With MACE-MPA-0 (machine-learned potential), we obtain for a neutral Al vacancy (site 4 of 6) in Ga4Al6P5Sb5 (space group P1) (40-atom cell, from the pure elements) a formation energy E_f of 1.7 eV.